With PW91, we obtain for B33 ZrNi (Cmcm, No. 63) (at 5 GPa) a calculated band gap of 0.00 eV. In experiments on ZrNi (CrB type, Cmcm) at ambient pressure, the band gap is 0 eV (a metal, no gap).
Calculations on orthorhombic SnSiO4 (Cmmm, No. 65) with HSEsol yield a calculated band gap of 3.57 eV.